Calculated properties

When the reaction O-H* + HfCl4 → O-HfCl3* + HCl on hydroxylated rutile SnO2(110), with 4.7 terminal OH and 4.7 bridging OH per nm² (10 Pa gas pressure, 1.29 nm² cell) is calculated with transition-state theory on optB88-vdW//r²SCAN+rVV10 (remark: r2SCAN+rVV10 missed its lab check on sticking probabilities; sensitive to the slab's thickness), the Arrhenius activation energy at 250 °C, relative to the adsorbed state is 0.71 eV, the log10 of the rate constant from the adsorbed state in s⁻¹ at 250 °C is 5.1, the log10 of the reverse rate constant in s⁻¹ at 250 °C is 9.8 and the base-10 logarithm of the reactive sticking coefficient, 250 °C is 0.0.